Calculated properties

Within HSE06 hybrid DFT, the complex formed by Mg at the Al position and Si at the Al position in aluminium nitride (charge +1, spin 1/2, about C1 symmetry, nucleus: Al with 4 N at 1.86 to 1.91 Å, 1.91 Å from the atom with the most spin) is found to have an aluminum-27 nuclear quadrupole coupling eQV_zz/h of 5.68 MHz, a η_EFG of 0.50, a Voronoi spin population of the atom of -0.004 electrons, a s-orbital spin population in the atom's PAW sphere of -0.003 electrons, a p contribution to the site's PAW-sphere spin magnetisation of -0.005 electrons and a N_d↑ − N_d↓ in the atom's PAW sphere of 0.004 electrons.
The complex formed by C at the O position and Y at the Al position in alpha-aluminium oxide (charge -1, spin 1/2, about C1 symmetry, nucleus: Al with 5 O at 1.88 to 2.09 Å and 1 C at 1.96 Å, 1.96 Å from the atom with the most spin) was studied in DD-PBE0 on HSE06 geometries, where its aluminum-27 nuclear quadrupole coupling eQV_zz/h equals -14.2 MHz and its Voronoi spin population of the atom equals 0.006 electrons.